PBE+D3 gives a (101) slab of CuLiS (space group #131) (9.5-Å-thick slab) a calculated E$_{g}$^dir of 1.116 eV.
DFT (PBEsol) gives a neutral vacancy on the Co sublattice (VCo) in rutile-type cobalt fluoride (biaxially strained by -1.6% in the (001) plane, supercell of 24 atoms, fluorine-rich) a ΔE$_{f}$ of -4.38 eV.
DFT (r2SCAN) gives InAl (space group #123) an electronic density of states near the Fermi level (within about 0.4 eV) of 0.412 states/eV per atom.
DFT (PBE) gives Ge replacing B (GeB) in Na$_{3}$BN$_{2}$ (space group #14) (1 of 4 replaced) a total spin magnetic moment of the cell of 0.944 μB and a max. atomic spin moment m$_{s}$ of 0.188 μB.
vdW-DF predicts that WC-type niobium nitride (remark: doubtful: it includes the strain energy of another functional's geometry) has an E$_{form}$ of -1.34 eV per atom. In experiments on NbN (phase not stated), the formation enthalpy is -235.9 kJ/mol (298 K).
DFT (PBE) gives InAl$_{3}$Mg$_{2}$S$_{8}$ (space group #166) a density of 2.952 g cm⁻³, a mean nearest-neighbour distance of 2.460 angstrom, a length of lattice vector a of 7.303 angstrom, a c lattice constant of 18.30 angstrom, an average distance from In to its 6 nearest neighbors of 2.608 angstrom and an average distance from Al to its 6 nearest neighbors of 2.457 angstrom.
r²SCAN+rVV10 gives a neutral vacancy on the B sublattice (VB) in r-boron nitride (space group #160) (supercell size: 50 atoms) a total spin magnetic moment of the cell of 3 μB and a max. atomic spin moment m$_{s}$ of 0.437 μB.
optB88-vdW gives a (110) slab of IrYC$_{2}$ (space group #38) (8.5-Å-thick slab) (remark: doubtful: it includes the strain energy of another functional's geometry) a surface energy of 1.46 J/m^2.